compound	symmetry	system	functional	remark	result
vapor-phase ligand metathesis of GaF$_3$ with BBr$_3$ giving GaBrF$_2$ and BBr$_2$F	-	-	collision theory for hard spheres 5 Å across	not checked against measurements; no saddle was found, and the real rate may be far lower	log10 of the upper-bound bimolecular rate constant in cm³/(molecule·s) at 100 °C (high-pressure limit) -9.6; log10 of the upper-bound bimolecular rate constant in cm³/(molecule·s) at 200 °C (high-pressure limit) -9.6; log10 of the upper-bound bimolecular rate constant in cm³/(molecule·s) at 300 °C (high-pressure limit) -9.5; log10 of the upper-bound bimolecular rate constant in cm³/(molecule·s) at 400 °C (high-pressure limit) -9.5
cubic Si (silicon)	Fd$\bar{3}$m, #227	Ta interstitial at the perfect screw dislocation, Burgers vector 1/2⟨110⟩, line along ⟨110⟩, core structure: glide set, reconstructed with a double period, one defect per 15.4 Å of line	HSE06 on r2SCAN geometries	not checked against measurements	Fermi level above the bulk VBM at which the defect in the bulk changes between charge states 0 and -1 0.98 eV
a-InZnO (In:Zn = 2:1)	-	O atom (bonded to 3 In and 1 Zn; 3.06 Å from the defect) at interstitial H (charge -1; as H on metal; nearest metals In at 1.9 Å, In at 2.0 Å, In at 2.2 Å, In at 3.0 Å and Zn at 3.3 Å)	HSE06 on r2SCAN geometries	such values missed their lab check; a learned potential made the glass; usually not the lowest form at this charge; includes a lasting rearrangement of the glass; the sign means little, as η is near 1	C_Q(¹⁷O) -3.22 MHz
beta-silicon nitride	P6$_3$/m, #176	H–H complex ($\mathrm{H_{i}}$–$\mathrm{H_{i}}$), net spin 1 μB at charge -1 and 0 μB at charge -2, in a metastable form at charge -2	HISS + one-dimensional multiphonon theory with HSE06 coupling	one charge is never the lowest (negative U); a lower electronic state was found; the pair isn't bound at some charges; such values missed their lab check badly, and real capture can be far faster	direct MPE electron capture cross section at 300 K (initial charge -1) 1.9e-21 cm²
AlN(0001) with 75% of the surface Al atoms terminated by OH and 25% by H$_2$O, after adsorption of 8.0 HF/nm²	-	1.00 nm² cell	r2SCAN+rVV10	a rebuilt layer, which a real surface needn't reach; the polar slab has an unscreened field; the starting surface has a lower form	mean Bader charge before the modification, lifted surface Al bonded to 2 F of the added atoms 2.52 e; final mean Bader charge on lifted surface Al with 2 bonds to added F 2.62 e
initially bare bixbyite Y$_2$O$_3$(111) after replacing 4.6 O per nm² with S	-	reaction O(surface) + H2S(g) → S(surface) + H2O(g), 1.94 nm² cell	(RPA+rSE)@PBEsol//r2SCAN+rVV10	not checked against measurements; a rebuilt layer, which a real surface needn't reach; rSE may overbind here	mean energy of reaction for building up this coverage from zero 0.27 eV
the aqueous cleavage of the Ge-O bond of GeF3-OSi(OH)3 (a cluster model of a silicate of Ge) by acid hydrolysis with H3O⁺	-	3 further explicit waters, etchant at 1 mol/L, associative path	PBE0-D3(BJ)/SMD//B3LYP-D4	this method missed its lab check; the change with temperature is unreliable	common logarithm of the transition-state theory (TST) rate per bond per second in 1 molar etchant at 80 °C 6.3; common logarithm of the transition-state theory (TST) rate per bond per second in 1 molar etchant at 160 °C 5.4
O dangling bond (backed by two Hf) with F in place of the O near the interface of amorphous HfO2 on monolayer MoS2	-	1.2 Å into the amorphous HfO2 from interface 1	HISS	one site in one model; not checked against measurements	passivation reaction energy (negative if exothermic) exchanging atoms with F2 molecules and O2 molecules (Fermi level at mid-gap of monolayer MoS2) -2.77 eV
a-InZnO (In:Zn = 1:2)	-	Zn atom (bonded to 4 O at 1.98 to 1.99 Å), defect-free, quenched sample 7	LAK on r2SCAN geometries	such values missed their lab check; a learned potential made the glass; the sign means little, as η is near 1	zinc-67 quadrupolar coupling C_Q 12.0 MHz
vacancy-compensated Ho-doped Pca2₁ HfO$_2$, Ho on 12.5% of cation sites and vacancies on 3.12% of O sites	-	stress-free, one quasi-random Hf28Ho4O62 cell	r2SCAN+rVV10	not checked against measurements	lattice parameter a 5.244 Å; cell length b 5.056 Å; c lattice parameter 5.107 Å
In_3 cluster on the hydroxylated ($\bar{1}$11) surface of monoclinic HfO$_2$ with 2.3 nm⁻² terminal OH and 2.3 nm⁻² bridging OH	-	lowest flat-lying form	r2SCAN+rVV10	-	shortest In-In internuclear distance in the cluster 3.07 Å; nearest-neighbor distance to a surface O atom 2.38 Å; Bader charge transfer from the cluster to the support (positive when the cluster loses electrons) 0.58 e; sum of the Hirshfeld spin moments of the cluster atoms 0.6 Bohr magnetons; metal–support adhesion energy of the whole cluster, with the free cluster held in its adsorbed shape (positive if bound) 2.68 eV
hexagonal La$_2$O$_3$(0001) hydroxylated to 10.0 OH groups/nm²	-	Cl atom (bonded to Hf, and to La of the surface) of intact adsorbed HfCl4, coverage 0.83 per nm²	r2SCAN ΔSCF on r2SCAN+rVV10 geometries	not checked against measurements; one of several forms of this termination; the surface is metastable, as it has a lower form; a bond of the surface opens	initial-state contribution to the Cl 2p3/2 core-level shift relative to Cl bonded to Hf in gas-phase HfCl$_4$ -2.55 eV